Computed values

| crystal | system | functional | remark | result |
|---|---|---|---|---|
| SiCl4 adsorbed at the bare (0001) face of β-Si3N4 | non-dissociative adsorption, θ = 0.67 nm⁻² | r2SCAN+rVV10 | the surface is metastable, as it has a lower form; at best metastable, as a reacted form is lower in r2SCAN+rVV10 | shortest bond length between an Cl atom of the adsorbate and an Si atom of the surface 2.19 angstrom; shortest bond length between an Si atom of the adsorbate and an N atom of the surface 1.72 angstrom; largest change in d(Si–Cl) from the free to the adsorbed molecule 0.259 angstrom |
| atomic Cl adsorbed on Ni/Si-terminated NiSi(010) (axes b < a < c) | - | rev-vdW-DF2 | - | closest Cl(ads)–Si(surf) contact 2.12 angstrom |